near-interface V_N, SiO2 on the polar faces of GaN, GaN (000-1) N-face against SiO2, interface 2, 5.9 Å into GaN, site bonded to 4 Ga
functional: r2SCAN
remark: one site in one model; the same calculation in HSE06 missed its lab check
Et − Ev (+1/0), GaN: 2.29 eV

interstitial oxygen close to the interface between Al2SiO5 and GaN(0001), 1.3 Å into the GaN from interface 2, the N face, (000-1), of GaN against Al2SiO5, bonded to 4 Ga at charge +2, bonded to 3 Ga at charge -2
functional: TASK
remark: one site in one model; a metastable level in HSE06; the same calculation in HSE06 missed its lab check
Et − Ev (+1/0), GaN: 0.63 eV